First-principles data

With r²SCAN, we obtain for tetragonal SrPd2P2 in I4/mmm, tetragonal a compressive thermal stress along a per unit temperature rise in a fixed cell at 300 K of 6.1 MPa/K, a temperature derivative of thermal pressure in the b direction at 300 K of 6.1 MPa/K and a c-axis thermal pressure coefficient at 300 K of 5.9 MPa/K.
With r²SCAN, we obtain for Tb3WO6(BO3) in P63 an rms thermal displacement of Tb atoms parallel to c at 298 K of 0.065 Å, an rms displacement of Tb perpendicular to c at 298 K of 0.067 Å, an rms thermal displacement of W atoms parallel to c at 298 K of 0.055 Å, an rms displacement of W perpendicular to c at 298 K of 0.058 Å, an rms thermal displacement of B atoms parallel to c at 298 K of 0.073 Å and an rms displacement of B perpendicular to c at 298 K of 0.070 Å.
Calculations on monoclinic NH4NaPO3F·H2O in Pc, monoclinic with r²SCAN yield a powder SHG coefficient of 0.36 pm/V, a max. d_SHG (all polarizations parallel) of 0.65 pm/V and a Miller's delta of 0.217 pm/V.
With r²SCAN, we obtain for monoclinic Ag2MgF8 in P2_1/c, monoclinic (at 600 K) a cutoff frequency for 50% of the phonon heat transport in 100 nm grains of 48 cm^-1 and a cutoff frequency for 90% of the phonon heat transport in 100 nm grains of 209 cm^-1.
With r²SCAN, we obtain for orthorhombic Mg2ZnO3 in Cmc2_1, orthorhombic a most intense Raman peak of 422 cm^-1, a strongest Raman peak area as % of total spectral area of 16, a differential Raman cross section per unit volume of the strongest line of 6.1 ×10⁻⁹ per cm per sr, a Raman efficiency summed over all modes of 38 ×10⁻⁹ per cm per sr and an average ion-clamped dielectric constant of 3.17.
Calculations on NbPtGa in F-43m (at 600 K) with r²SCAN yield a lattice thermal conductivity of 12 W/m·K, an isotopically pure lattice thermal conductivity of 13 W/m·K, a κ_lat (grain size 100 nm) of 7.8 W/m·K, a thermal diffusivity due to phonons of 5.6 mm²/s, a heat capacity at constant volume (C_v) of 2.23 MJ/(m³ K) and a heat-capacity-weighted anharmonic phonon linewidth as a percentage of frequency of 0.66.
Calculations on monoclinic IrSbS4 in C2/m, monoclinic (at 300 K) with r²SCAN+rVV10 yield a median phonon mean free path for heat conduction of 93 nm, a median group speed of heat-conducting phonon modes of 3.1 km s⁻¹ and a median relaxation time τ of the heat carriers of 27 ps.
With r²SCAN, we obtain for scheelite-type yttrium vanadate in I4_1/a, tetragonal a high-frequency edge of the phonon DOS of 920 cm^-1, a frequency of the uppermost LO branch as q → 0 of 920 cm^-1, a mean phonon frequency of 391 cm^-1, an equivalent Debye temperature for the first phonon frequency moment of 750 K, a largest gap in the vibrational density of states (VDOS) of 225 cm^-1 and a zero-point energy correction of 72.7 meV per atom.
With r²SCAN, we obtain for rhombohedral Mo2C (molybdenum hemicarbide) in R-3m, rhombohedral a ħω_p,a of 6.5 eV and an ω_p (E ∥ c) of 5.3 eV.
Calculations on Cu2WSe4 in I-42m with r²SCAN+rVV10 and r²SCAN yield a mean polar LO phonon energy of 28 meV.
Calculations on free holes in monoclinic CaScO(AsO4) in C2/c, monoclinic with r²SCAN with spin–orbit coupling yield a Seebeck coefficient at 600 K and a carrier concentration of 1e+18 cm⁻³ of 765 μV/K, a Seebeck coefficient at 600 K and a carrier concentration of 1e+19 cm⁻³ of 566 μV/K, a Seebeck coefficient at 600 K and a carrier concentration of 1e+20 cm⁻³ of 368 μV/K and a Seebeck coefficient at 600 K and a carrier concentration of 1e+21 cm⁻³ of 168 μV/K.
Calculations on monoclinic Ca2MgFeSi4O12 in C2, monoclinic with r²SCAN+U yield a magnetic moment per atom of 0.00 μB/atom.